{"compound": "amorphous Ta0.76La0.24O2.26", "method": "r²SCAN+rVV10", "remark": "a learned potential made the glass", "harmonic specific heat at 500 K [J/g·K]": 0.349, "harmonic specific heat at 600 K [J/g·K]": 0.361}
{"compound": "amorphous Sn0.72Al0.28O1.86", "method": "r²SCAN+rVV10", "remark": "a learned potential made the glass", "harmonic specific heat at 100 K [J/g·K]": 0.160, "harmonic specific heat at 150 K [J/g·K]": 0.249, "harmonic specific heat at 200 K [J/g·K]": 0.322, "harmonic specific heat at 250 K [J/g·K]": 0.378, "harmonic specific heat at 300 K [J/g·K]": 0.421, "harmonic specific heat at 400 K [J/g·K]": 0.477}